Formula	Symmetry	System	Functional	Remark	Result
GaInPAs	Pmm2	-	DFT-PBE	-	calculated gap between filled and empty levels 0.082 eV
Al5PAs4	R3m	neutral As-on-Al antisite (site 1 of 5), 40-atom cell	DFT-PBE	-	calculated gap between filled and empty levels 0.058 eV
BeZrSi	P6<sub>3</sub>/mmc	-	DFT-PBEsol	-	calculated gap between filled and empty levels 0.000 eV
GeSb<sub>2</sub>SeTe<sub>3</sub>	-	neutral V<sub>Ge</sub> center in a sheet, 28-site supercell	WC	-	calculated gap between filled and empty levels 0.000 eV
In2Ga4PAs5	Pm	Ge substituting for In (next to 2 As and 2 P), 1 in 4	DFT-PBE	-	calculated gap between filled and empty levels 0.000 eV
GaAgNBr	R3m	-	PBE+D3(BJ)	-	calculated gap between filled and empty levels 0.000 eV
HgCdSSe	P3m1	Sb<sub>Se</sub> center, 1/9 substitution	PBE+D3(BJ)	doubtful: the moment doesn't fit the electron count, so bands are partly filled on this k-mesh	calculated gap between filled and empty levels 0.000 eV
PbAg<sub>4</sub>SrO<sub>4</sub>	C2	N<sub>O</sub> center (3-fold site), 1/12 substitution	HSE06@PBE	-	calculated gap between filled and empty levels 1.344 eV; net spin moment of the cell 1 μB; largest spin moment on one atom 0.206 μB
In2PN	P-4m2	As substituting for P, 1 in 8	HSE03	-	calculated gap between filled and empty levels 0.000 eV
Bi4S3Te3	Cm	neutral Bi-on-S antisite (site 3 of 3), 30-atom cell	DFT-HSE06	doubtful: a missing or small moment may come from starting with too little spin, or none	calculated gap between filled and empty levels 0.000 eV; net spin moment of the cell 0.000 μB; largest spin moment on one atom 0.000 μB
W<sub>2</sub>GaCuO<sub>8</sub>	P2	neutral V<sub>W</sub> center (6-fold site), 24-site supercell	PBEsol0	-	calculated gap between filled and empty levels 1.894 eV; net spin moment of the cell 2 μB; largest spin moment on one atom 0.853 μB
skutterudite CoAs<sub>3</sub>	-	-	AM05	-	calculated gap between filled and empty levels 0.000 eV
SiGe	P3m1	neutral V<sub>Si</sub> center (site 3 of 6), 36-site supercell	GFN1-xTB (tight binding)	-	calculated gap between filled and empty levels 0.000 eV
Ni<sub>2</sub>SbPS<sub>6</sub>	P31m	neutral V<sub>Ni</sub> center, 30-site supercell	rev-vdW-DF2	-	calculated gap between filled and empty levels 0.000 eV
Ga<sub>3</sub>As<sub>2</sub>Sb	P3m1	-	revTPSS	-	calculated gap between filled and empty levels 0.000 eV
InAlSb2	P-4m2	Pb substituting for Al, under +1% of biaxial strain in the (001) plane, 25% Pb	DFT-r2SCAN	-	calculated gap between filled and empty levels 0.000 eV